Computed values

orthorhombic W3MoGeSi7 [Amm2, #38], biaxial ε_∥ = +3%, (010) plane by r²SCAN => average DOS within approximately ±0.4 eV of the Fermi level 0.152 states/eV per atom, strain energy per atom 37.21 meV atom⁻¹, average in-plane normal stress (+ tensile, − compressive) 13.74 GPa
WMo2ReTe8 [Pmm2] by PBEsol+SOC => average DOS within approximately ±0.4 eV of the Fermi level 0.249 states/eV per atom